According to r²SCAN+D3(BJ), TeSe2 (No. 5) (at 2 GPa) has a computed Eg of 0.47 eV. At the r²SCAN+SOC level, Hf2TiAlC4 (Pmmm) shows a computed Eg of 0.00 eV. At the HSE level, Sr2Ir2AlSi (No. 99) (-4.5% biaxial strain in the (001) plane) shows a computed Eg of 0.00 eV. At the HSE level, In2AlPAs2 (No. 8) shows a computed Eg of 1.28 eV. At the HSE level, IrNi5 (No. 65) (-2.25% biaxial strain in the (010) plane) (remark: doubtful: the cell isn't fully relaxed) shows a computed Eg of 0.00 eV. At the GGA-PBEsol level, GaVO4 (F-43m) shows a computed Eg of 3.58 eV. At the r²SCAN+D4 level, CdZn2S3 (Cc) (at 8 GPa) shows a computed Eg of 2.50 eV. At the HISS level, MgAu3 (No. 139) shows a computed Eg of 0.00 eV.